ordered Cd₀.₂₅Hg₀.₅Zn₀.₂₅Te in P4̄m2, No. 115, (110) in-plane biaxial strain of +2% by DFT-LDA => atomic volume 32.5 Å3/atom
Rb3ClBr2 in Immm by r2SCAN+D3(BJ) => atomic volume 38.7 Å3/atom